DFT results

[r2SCAN] LaCoGe [P-62m]: bulk modulus = 74 GPa
[r2SCAN+rVV10] BeMoN2 [P63mc]: bulk modulus = 295 GPa
[r2SCAN] ScZr2N3 [I4/mmm]: bulk modulus = 249 GPa
[r2SCAN+rVV10] W3Mo [Pm-3n]: bulk modulus = 310 GPa
[r2SCAN] VBO4 [I41/amd]: bulk modulus = 280 GPa
[r2SCAN] Sc2Ti2O7 [Cm]: bulk modulus = 165 GPa
[r2SCAN+rVV10] Si(SeO3)2 [Pa-3]: bulk modulus = 78 GPa
[r2SCAN] Pb2Re2O9 [I-4]: bulk modulus = 9 GPa